Calculated properties

[r2SCAN meta-GGA] Cu2CdGeTeS3 (Cm), temperature: 600, carriers: holes, doping: 19: ratio of the best axis's peak power factor with holes at 600 K by AMSET to the worst axis's at that doping = 2.5, peak figure of merit with holes at 600 K for an assumed lattice = 0.82, holes' deformation potential = 1.9 eV, electronic permittivity, as AMSET was given it = 9.5